| formula | system | method | remark | result |
|---|---|---|---|---|
| h-BN (monolayer, free-standing), defect: SH_N | - | rev-vdW-DF2 | the conduction band edge is a weakly bound state; such values missed their lab check | transition level below conduction band (+1/0) 4.88 eV; transition level below conduction band (0/-1) -0.64 eV |
| N on O's site in amorphous In2O3 | at an O site originally bonded to In at 2.17 Å, In at 2.18 Å, In at 2.29 Å, In at 2.37 Å | HSE06 hybrid DFT | a learned potential made the glass; not checked against measurements, and a related check on crystals missed; a single hole may be bound too weakly; one site in one model | transition level below conduction band (+1/0) -0.26 eV; transition level below conduction band (0/-1) -0.15 eV; transition level above valence band (+1/0) 2.25 eV; transition level above valence band (0/-1) 2.13 eV |
| interstitial H in amorphous In-Ga-Zn oxide (In:Ga:Zn = 5:1:6) | 162-atom sample no. 6 | DD-PBE0 | a learned potential made the glass; not checked against measurements | transition level below conduction band (+1/-1, between each charge's most stable site, counting only the hydride at -1) -0.62 eV; transition level below conduction band (+1/-1, between each charge's most stable site) -0.43 eV |
| self-trapped holes (a peroxide at charge +2) in amorphous InGaZnO4 of low density (4.75 g/cm³) | on atoms within a few Å of an O site at the top of the valence band, originally bonded to Zn at 1.92 Å, Zn at 1.94 Å, In at 2.12 Å | DD-PBE0 | a learned potential made the glass; not checked against measurements, and a related check on crystals missed; a single hole may be bound too weakly; one site in one model | transition level below conduction band (+1/0) 2.68 eV; transition level above valence band (+1/0) 1.41 eV |
| single N-for-O substitution in an amorphous oxide with cation composition In:Ga:Zn = 5:1:3 | O site with Zn–O = 2.10 Å and In–O = 2.10, 2.12, 2.33 Å before defect formation | HSE06 (relaxed in HSE06) | a learned potential made the glass; not checked against measurements, and a related check on crystals missed; the RPA puts such levels lower in energy; one site in one model | transition level below conduction band (+1/-1) 0.98 eV |
| single Cl-for-O substitution in an amorphous oxide with cation composition In:Ga:Zn = 1:3:2 | where the removed O had bonds to Ga (1.84 and 2.01 Å) and Zn (1.98 and 2.16 Å) | r2SCAN meta-GGA | a learned potential made the glass; not checked against measurements; one site in one model; the ion has left its site, so it's more like an interstitial near a neutral vacancy; a lower form of another sort isn't counted | transition level below conduction band (+1/-1) -0.52 eV |
| Cl on O's site in amorphous Ga-Zn oxide (Ga:Zn = 2:1) | at an O site originally bonded to Ga at 1.82 Å, Ga at 1.84 Å, Zn at 1.95 Å | HISS | a learned potential made the glass; not checked against measurements; one site in one model; includes a lasting rearrangement of the glass | transition level below conduction band (+1/-1) -0.22 eV |
| single N-for-O substitution in an amorphous oxide with cation composition In:Ga:Zn = 2:1:2 | where the host O had bonds of 1.80 Å to Ga, 1.96 Å to Zn and 2.10 Å to In | DD-PBE0 | a learned potential made the glass; not checked against measurements, and a related check on crystals missed; one site in one model | transition level below conduction band (+1/-1) 1.21 eV; transition level above valence band (+1/-1) 1.89 eV |
| oxygen interstitial defect in amorphous In-Ga-Zn oxide of metal composition In:Ga:Zn = 2:3:1 | site with a peroxide configuration at q = 0, O–In bonds of 2.13 and 2.19 Å on one O, O–Ga of 2.00 Å and O–Zn of 2.01 Å on the other | DD-PBE0 | a learned potential made the glass; not checked against measurements, and a related check on crystals missed; a single hole may be bound too weakly; one site in one model | transition level below conduction band (0/-1) 0.44 eV; transition level below conduction band (-1/-2) 2.07 eV; transition level above valence band (0/-1) 3.24 eV; transition level above valence band (-1/-2) 1.62 eV |
| interstitial O₂ molecule in amorphous In-Ga-Zn oxide (In:Ga:Zn = 4:2:3) | at a site beside a void where it rests at charge 0 as a triplet O2 molecule, with O bonded to In at 2.51 Å, In at 2.64 Å, and O bonded to no metal | DD-PBE0 | a learned potential made the glass; not checked against measurements, and a related check on crystals missed; one site in one model | transition level below conduction band (0/-2) 0.83 eV; transition level below conduction band (0/-1) 1.13 eV; transition level below conduction band (-1/-2) 0.53 eV |
| O at an interstitial site in amorphous In-Zn oxide (In:Zn = 1:1 at. ratio) | at a site where it rests at charge 0 as a peroxide ion, with O bonded to Zn at 2.08 Å, In at 2.18 Å, and O bonded to Zn at 1.96 Å, In at 2.19 Å, Zn at 2.36 Å | HISS | a learned potential made the glass; not checked against measurements, and a related check on crystals missed; one site in one model | transition level below conduction band (0/-2) 1.00 eV; transition level above valence band (0/-2) 1.97 eV |
| O at an interstitial site in amorphous Ga-Zn oxide (Ga:Zn = 1:5 at. ratio) | at a site where it relaxes in charge state 0 to a peroxide ion, with O–Zn bonds of 2.01, 2.05 and 2.08 Å on one O and 2.00 and 2.14 Å on the other | HSE06 (relaxed in HSE06) | a learned potential made the glass; not checked against measurements, and a related check on crystals missed; the RPA puts such levels lower in energy; one site in one model; includes a lasting rearrangement of the glass | transition level below conduction band (0/-2) 1.13 eV |